First-principles data

crystal  symmetry  system  method  remark  eQV_zz/h for ⁴³Ca [MHz]  η  atomic spin population (Voronoi partitioning) [electrons]  PAW-sphere s spin population of the atom [electrons]  atomic p spin population ρ$_p$ (PAW sphere) [electrons]  integrated d spin density inside the atomic PAW sphere [electrons]
α-Al2O3  R-3c  Ca on Al's site, charge +2, spin 3/2, about C3 symmetry, nucleus: Ca with 6 O at 2.16 to 2.27 Å, part of the defect, 4.12 Å from the atom with the most spin  DFT-HSE06  the ground state is unsure  -1.38  0.00  0.041  0.010  0.016  0.020